crystal	space group	case	theory	result	experiment
PtTi4Zn	P4/mmm	-	PBEsol	density of states within about 0.2 eV of the Fermi level 0.715 states/eV per atom; shear modulus (Hill average) 64.03 GPa; Young's modulus (Hill average) 167.3 GPa; elastic constant C11 207.5 GPa; elastic constant C12 120.7 GPa; elastic constant C13 123.0 GPa	-
AgO4Re	I-4	-	MACE-MPA-0 (machine-learned potential)	bulk modulus 12 GPa	AgO4Re (I41/a): bulk modulus 31 GPa
WC-type BRu	-	ε_biax = -1% in the (10-10) plane	SCAN	density of states within about 0.2 eV of the Fermi level 0.244 states/eV per atom; mean Fermi velocity 7.349 10⁵ m/s; energy relative to the unstrained cell 4.820 meV/atom; mean in-plane stress, positive in tension -7.837 GPa	-
CrRu4Ta3	Im-3m	-	PBEsol	bulk modulus 264 GPa	-